| Crystal | Space group | Case | Functional | Remark | Result |
|---|---|---|---|---|---|
| C$_{14}$H$_4$S$_{12}$ | No. 2 | (010)-plane biaxial strain: +2.4% | r2SCAN+D3(BJ) | - | reciprocal of the direction-averaged inverse hole effective mass 1.841 m_0; energy relative to the unstrained structure 2.279 meV/atom; average in-plane stress (tensile positive) 0.730 GPa |
| 4H-SnS2 | P63mc | +1% uniaxial strain along [11-20] | DFT (LDA) | - | median optical transition energy 5.056 eV |
| Ba2SrCaTe4 | P2/m | - | DFT-PBEsol | without LO-TO splitting | maximum zone-center phonon frequency (no LO-TO splitting) 166 cm^-1 |
| W$_3$SiC | No. 63 | - | DFT-HSE06 | doubtful: it includes the strain energy of another functional's geometry | E$_{form}$ 0.04 eV/atom |
| KAgF$_2$ | No. 51 | - | vdW-DF3-opt2 | - | average volume per atom 16.4 A^3/atom |
| NiGeO$_2$ | No. 129 | - | r2SCAN+rVV10 | - | density of states N(E) averaged over approximately E$_F$ ± 0.2 eV 0.092 states/eV per atom |
| LaRhAuGa2 | P4/nmm | - | r2SCAN+rVV10 | - | average volume per atom 19.7 A^3/atom |
| H$_4$NiO$_2$F$_2$ | No. 12 | - | rev-vdW-DF2 | - | highest spin magnetic moment among all atomic sites 1.670 μ_B |
| Mn6S4SeTe | Cm | +1.5% uniaxial strain along [001] | DFT-HSE06 | not the ground state | maximum first-shell bond length around selenium 2.595 Å; average lateral strain -0.532 % |
| Li2HgSnS2Te2 | C2 | - | DFT-PBEsol | - | E$_{form}$ -0.59 eV/atom |
| Mg$_5$MnPt$_6$ | No. 71 | - | SevenNet-0 (machine-learned potential) | not the ground state; without LO-TO splitting | maximum zone-center phonon frequency (no LO-TO splitting) 298 cm^-1 |
| Ca$_2$IrZnC | No. 123 | pressurized to 15 GPa | DFT-PBEsol | - | density of states N(E) averaged over approximately E$_F$ ± 0.2 eV 0.441 states/eV per atom |